Simulation summary

When MgZnO2:Ce (Pmc2₁, No. 26) with Ce substituting for 3.12% of the Mg (6.6×10²⁰ cm⁻³) (ordered-alloy model without spin-orbit coupling, periodic arrangement of neutral dopant atoms, undoped bulk r2SCAN cell dimensions) is calculated with r²SCAN (remark: the same calculation in HSE06 missed its lab check), the rigid-band blue shift of the absorption edge of the undoped host at the same electron density is 0.760 eV, the rigid-band electron optical effective mass of the undoped host at equal carrier density is 0.439 mₑ and the bare plasma frequency ω_p of the pristine host under rigid-band n-type doping to the same carrier density is 1.44 eV.

When germanium-doped GaSb (F-43m) with a dopant concentration of 5.5×10²⁰ atoms/cm³ (3.12% of the gallium replaced) (neutral dopants in a periodic supercell, lattice constants fixed at the undoped r2SCAN+rVV10 values, without SOC) is calculated with TASK on r2SCAN geometries (remark: the same calculation in HSE06 missed its lab check; the sampled k-points may miss some valleys), the blue shift of the absorption edge of the undoped host at the same electron concentration in jellium is 0.597 eV, the electron effective mass from the plasma frequency (undoped host in jellium, same n) is 0.175 mₑ and the unscreened ω_p of the jellium-compensated pristine host at equal electron concentration is 2.08 eV.

We ran TASK on r2SCAN geometries on tin-doped InSb (F-43m) with a dopant concentration of 4.5×10²⁰ atoms/cm³ (3.12% of the indium replaced) (neutral dopants in a periodic supercell, lattice constants fixed at the undoped r2SCAN+rVV10 values, without SOC) (remark: the same calculation in HSE06 missed its lab check) and found that its rigid-band blue shift of the absorption edge of the undoped host at the same electron density is 1.089 eV, its rigid-band electron optical effective mass of the undoped host at equal carrier density is 0.192 mₑ and its bare plasma frequency ω_p of the pristine host under rigid-band n-type doping to the same carrier density is 1.80 eV.

We ran LAK on r2SCAN geometries on rutile GeO2 (P42/mnm) doped with H on 2.08% of the O sites (1.5×10²¹ cm⁻³) (periodic neutral impurities, r2SCAN lattice of the undoped host, spin-orbit coupling neglected) (remark: the same calculation in HSE06 missed its lab check) and found that its rigid-band blue shift of the absorption edge of the undoped host at the same electron density is 1.502 eV, its rigid-band electron optical effective mass of the undoped host at equal carrier density is 0.490 mₑ and its bare plasma frequency ω_p of the pristine host under rigid-band n-type doping to the same carrier density is 2.05 eV.

When MgZnO2 (Pmc2₁) with 6.25% Cl substitution for O (2.6×10²¹ cm⁻³) (ordered alloy, periodic array of neutral dopants, site beside 2 Mg and 2 Zn, at the undoped r2SCAN lattice, site symmetry m, no spin-orbit coupling) is calculated with TASK on r2SCAN geometries (remark: the same calculation in HSE06 missed its lab check; another form is close in energy, and other methods may prefer it), the rigid-band blue shift of the absorption edge of the undoped host at the same electron density is 1.508 eV, the rigid-band electron optical effective mass of the undoped host at equal carrier density is 0.599 mₑ and the bare plasma frequency ω_p of the pristine host under rigid-band n-type doping to the same carrier density is 2.47 eV.

We ran HSE06 on r2SCAN geometries on C2/m β-Ga2O3 with 4.17% Ta-for-Ga substitution (1.6×10²¹ dopants per cm³) (periodically repeated neutral dopants, site with 6 O neighbors and point symmetry m, r2SCAN lattice constants of the pristine host, no SOC) (remark: this method missed its lab check) and found that its rigid-band blue shift of the absorption edge of the undoped host at the same electron density is 1.395 eV, its rigid-band electron optical effective mass of the undoped host at equal carrier density is 0.466 mₑ and its bare plasma frequency ω_p of the pristine host under rigid-band n-type doping to the same carrier density is 2.17 eV.

We ran TASK on r2SCAN geometries on germanium-doped InSb (F-43m) with a dopant concentration of 4.5×10²⁰ atoms/cm³ (3.12% of the antimony replaced) (neutral dopants in a periodic supercell, lattice constants fixed at the undoped r2SCAN+rVV10 values, without SOC) (remark: the same calculation in HSE06 missed its lab check) and found that its shift of the absorption onset to higher energy on adding as many holes to the rigid bands of the undoped host is 0.407 eV, its rigid-band optical mass of the undoped host at the same hole density is 0.362 mₑ and its bare plasma frequency ω_p of the pristine host under rigid-band p-type doping to the same carrier density is 1.31 eV.

When silicon-doped InSb (F-43m) with a dopant concentration of 9.0×10²⁰ atoms/cm³ (6.25% of the antimony replaced) (neutral dopants in a periodic supercell, lattice constants fixed at the undoped r2SCAN+rVV10 values, without SOC) is calculated with HSE06 on r2SCAN geometries (remark: this method missed its lab check), the blue shift of the absorption edge is 0.579 eV, the hole Drude effective mass is 0.392 mₑ and the unscreened plasma energy ħω_p is 1.78 eV.

We ran TASK on r2SCAN+rVV10 geometries on heavily Zn-doped γ-InSe (R3m), [Zn] = 5.3×10²⁰ cm⁻³ (3.12% of In sites) (layered bulk, q = 0 dopants in a periodic supercell, site adjacent to 3 Se and 1 In on the −z side of its layer, cell fixed at the host r2SCAN+rVV10 lattice, dopant site 3m, spin-orbit coupling not included) (remark: the same calculation in HSE06 missed its lab check; another form is close in energy, and other methods may prefer it) and found that its blue shift of the absorption edge is 0.530 eV, its hole Drude effective mass is 0.600 mₑ and its unscreened plasma energy ħω_p is 1.10 eV.

When GaAs:Ca (F-43m, [Ca] = 1.4×10²¹ cm⁻³, 6.25% of the Ga sublattice) (periodic neutral impurities, r2SCAN lattice of the undoped host, spin-orbit coupling neglected) is calculated with HSE06 on r2SCAN geometries (remark: this method missed its lab check), the blue shift of the absorption edge is 0.595 eV.